First-principles data

A surface Ru atom (bonded to H, 6 Al and 4 Ru; level with the adsorbate-free surface's top heavy atom) beside reacted SiHCl3 (split into Cl2Si (on Ru), H (on Ru) and Cl (on Al and Ru)) on clean (110) surface of RuAl (coverage 1.00 per nm²) was studied in RPBE ΔSCF on r²SCAN+rVV10 geometries (remark: its lab check passed, but had no case like this; other products may be lower), where its Ru 3d5/2 chemical shift referenced to the substrate's own Ru 3d5/2 line equals -0.07 eV.
Within optB88-vdW on rev-vdW-DF2 geometries, an ordered monolayer of the sulfonic acid C18H38O3S (R-SO3H → RSO3* + ½ H2, R = octadecyl) on (0001) face of bare cobalt (remark: this kind of calculation missed its lab check) is found to have a packing density with the lowest energy per molecule among 3.17, 3.81 and 4.76 of 4.76 molecules/nm².
Zn(C₂H₅)₂ + N₂H₄ → Zn(NH₂NH)(C₂H₅) + C₂H₆ (gas-phase protonolysis) was studied in ωB97X-D3(BJ), where its ΔS of reaction at 1 bar and 298 K equals -3.1 J/(mol K) and its ΔZPE_rxn equals -1.7 kJ/mol.
Within ωB97M-V//ωB97X-D3(BJ), the gas-phase ion-pair formation e⁻ + SiF4(py) → SiF4⁻ + pyridine⁺ + e⁻ (py: pyridine) (remark: not checked against measurements) is found to have a thermodynamic energy threshold E_thr at 0 K of 9.88 eV.
Within PBE0-D3(BJ)//ωB97X-D3(BJ), the reactant complex for gas-phase abstraction from Al(CH₃)₂Cl by SiCl₃ to give Al(CH₃)₂ and SiCl₄ (doublet) (remark: not checked against measurements) is found to have a H − H(separated reactants) at 298 K of -36.9 kJ/mol.
Within r²SCAN+rVV10, the reaction SiHCl3(g) → SiHCl2* + Cl* (dissociative adsorption) at the two atoms of one dimer (bare Si and bare Si) on otherwise hydrogen-terminated silicon (001)-(2×1) with one carbon atom just below the adsorption site (2.36 nm² cell) (remark: this method missed its lab check on barriers) is found to have an activation energy from the adsorbed state of 0.16 eV, an ETS relative to separated reactants of -0.24 eV, an activation energy for the back reaction of 2.37 eV and an overall reaction barrier, maximum energy rise from any state to a subsequent state of 0.16 eV.
Within RPBE+D4, Rh(111) under a methylated silica monolayer that faces it with 2 metal-bound oxygens and 2 hydroxyl groups per Si8O12 cell (a model of a low-k dielectric) (remark: not checked against measurements; an idealized interface; its dispersion energy is unsure) is found to have an energy gained as the hydroxylated monolayer bonds to the metal and releases H2 (positive if favorable) of 0.572 J/m².
CCCCC(a) → CCC(a) + C2(a) at the Si-terminated Mo₃Si(110) surface was studied in rev-vdW-DF2 (remark: the barrier may be far too high, as the path may not begin at the reactant's lowest pose), where its length of the breaking C-C bond at the TS equals 2.20 Å, its rigid-slab imaginary frequency at the first-order saddle point, given as a positive number equals 391 cm^-1, its transition-state net Bader charge of the adsorbate equals -4.14 e and its ZPE correction to Ea,fwd equals -0.08 eV.
gaseous TaCl2(OEt)⁻ (doublet, anion of: dichloro(ethoxo)tantalum) was studied in ωB97X-D3(BJ), where its highest Hirshfeld-partitioned spin population at a single Cl center equals 0.07 and its OEt Hirshfeld spin population equals 0.00.
Within r²SCAN + Kubo-Greenwood on PBEsol geometries, vacancies created by randomly removing Si atoms in HfSi₂ (Cmcm, no. 63) (5.9 per 100 lattice sites, or 9% of the Si sites, atoms at rest, averaged over directions) (remark: not checked against measurements) is found to have a ρ_res of 180 μΩ cm and a specific residual resistivity of the defects ρ0/c of 31 μΩ cm per % of sites.
Within DLPNO-CCSD(T)/CBS//B3LYP-D4 plus ωB97M-V/SMD solvation, Si nitride Si-N bond cleavage by HF₂⁻ (Si(NH₂)₂F-NHSiH₃ cluster, aqueous phase) (no further explicit waters, etchant at 1 mol/L, associative path) (remark: this method missed its lab check; with so few waters the separated reactants lie too high, so the etchant seems too reactive) is found to have a free energy of the product complex with respect to the isolated reactants at 25 °C of -54.3 kJ/mol.
oxygen vacancy containing two hydrogen atoms, low-density amorphous InGaZnO₄, 5.24 g/cc was studied in DD-PBE0 (remark: a learned potential made the glass; not checked against measurements), where its σ of the lowest single-hop Em over sites (H transfer from metal to metal, charge 0) equals 0.40 eV, its site-to-site standard deviation of the lowest single-hop barrier from two metal-bound H atoms to one metal-bound H and a hydroxyl group in charge state 0 equals 0.36 eV and its standard deviation σ over sites of the smallest single-jump barrier from two H on metal atoms to molecular H₂ in the 0 charge state equals 0.30 eV.
B-substituted Ga₀.₇₅Sc₀.₂₅N in the layered hexagonal phase, kept flat, with B at 16.7% cation-site occupancy (stress-free, one quasi-random Ga28Sc12B8N48 cell) was studied in r2SCAN meta-GGA (remark: not checked against measurements), where its energy relative to the wurtzite phase equals 217.5 meV per formula unit.
The reaction [S]* + Mo(CO)6 → [S]Mo(CO)5* + CO at a full inhibitor layer of benzenethiol (bound by PhSH → C6H5* + S* + ½ H2; 2.0 per nm²) on bare tungsten(110) (1.48 nm² cell, gas at 10 Pa) was studied in transition-state theory on rev-vdW-DF2//r²SCAN+rVV10 (remark: not checked against measurements; from a constrained structure, not a true saddle; with estimated vibrations), where its log10(r_net / s⁻¹) per site at 150 °C, competing reactions neglected equals -0.8, its log10(r_net / s⁻¹) per site at 250 °C, competing reactions neglected equals -1.8 and its log10(r_net / s⁻¹) per site at 350 °C, competing reactions neglected equals -1.2.
the reactant complex of the gas-phase reaction Si(CH3)3(NHSi(CH3)3) + HOSiH2OSiH2OH → Si(CH3)3(OSiH2OSiH2OH) + Si(CH3)3(NH2) (singlet; path: proton relay through the neighboring OH; second reactant: a molecular model of a pair of neighbouring silanols; surface modeled: silica) was studied in PBE0-D3(BJ)//ωB97X-D3(BJ) (remark: not checked against measurements), where its H − H(separated reactants) at 298 K equals -51.1 kJ/mol.
Within r2SCAN meta-GGA, the F-Au pair (Fᵢ–Au_Si) in diamond cubic Si (net spin 0 μB at charge +2 and 1 μB at charge +1) (remark: it has rearranged away from the named sites; one charge would lose its carrier to a band; such energies were too low in their lab check) is found to have a vertical transition energy for radiative electron capture, initial charge state +2 of 0.76 eV.